Simulation summary

Formula  Space group  Method  Threshold energy for direct absorption of 1 per micrometer [eV]  Calculated absorption threshold measured from the band-gap energy [eV]  Threshold energy for direct absorption of 10 per micrometer [eV]  α_dir(589 nm) [per μm]  Maximum theoretical PV efficiency for a 0.5-micrometer-thick absorber (direct absorption only) [%]
Ca2Al2SiO7  P21  r2SCAN shifted to the HSE06 gap  6.53  0.41  7.42  0.00  0.0
C20H24Cl2N8Ru  No. 79  r2SCAN+rVV10 shifted to the HSE06 gap  2.82  0.00  2.85  0.00  6.8
Tl2MgF8  No. 12  r2SCAN shifted to the HSE06 gap  4.37  0.07  5.39  0.00  0.0
Li4CoSiO6  C2  r2SCAN+U shifted to the HSE06 gap  2.87  0.09  3.56  0.00  5.9
C12H10O4  No. 2  r2SCAN+rVV10 shifted to the HSE06 gap  3.20  0.14  3.30  0.00  2.7
Na2CaMgF6  P21/c  r2SCAN shifted to the HSE06 gap  9.11  0.04  9.56  0.00  0.0
Sr2Cu(OH)6  P21/c  r2SCAN shifted to the HSE06 gap  4.43  0.05  6.23  0.00  0.0
Y2InNpO8  Cmmm  r2SCAN shifted to the HSE06 gap  2.93  0.13  3.84  0.00  4.5
Cs2CO3  No. 194  r2SCAN shifted to the HSE06 gap  6.38  1.49  7.18  0.00  0.0
Na3In(PO4)2  P21/c  r2SCAN shifted to the HSE06 gap  6.38  0.88  7.10  0.00  0.0
Bi2(SO4)3  No. 14  r2SCAN shifted to the HSE06 gap  5.74  0.11  5.91  0.00  0.0
C8H10O4  No. 2  r2SCAN+rVV10 shifted to the HSE06 gap  5.53  0.16  6.62  0.00  0.0
ZnV2O2F8  No. 2  r2SCAN+rVV10 shifted to the HSE06 gap  5.37  0.04  5.52  0.00  0.0
C8H12FeK2N12  No. 148  r2SCAN+rVV10 shifted to the HSE06 gap  5.74  0.00  5.81  0.00  0.0
Mn3FeCr2(PO4)6  No. 1  r2SCAN+U shifted to the HSE06 gap  2.82  0.07  3.21  0.00  6.2
Li4Ge9O20  C2  r2SCAN shifted to the HSE06 gap  5.45  0.34  6.16  0.00  0.0
Sr2Mn2O4Se  No. 62  r2SCAN shifted to the HSE06 gap  3.56  0.69  4.05  0.00  1.0
K2AgAl3F12  R-3m  r2SCAN shifted to the HSE06 gap  8.19  2.49  9.07  0.00  0.0
CsTlZnCl4  No. 11  r2SCAN shifted to the HSE06 gap + SOC  4.50  0.06  4.95  0.00  0.0
K2TlAsCl6  No. 146  r2SCAN+rVV10 shifted to the HSE06 gap  2.88  0.02  3.38  0.00  5.9
SiCCl3F3  No. 12  r2SCAN+rVV10 shifted to the HSE06 gap  7.87  0.15  8.07  0.00  0.0
K5TlF6  No. 12  r2SCAN shifted to the HSE06 gap  6.12  0.04  6.27  0.00  0.0
C4H8CuN2O6  No. 14  r2SCAN+rVV10 shifted to the HSE06 gap  4.38  0.06  4.88  0.00  0.0
AcGaF6  No. 166  r2SCAN shifted to the HSE06 gap  9.16  0.55  9.78  0.00  0.0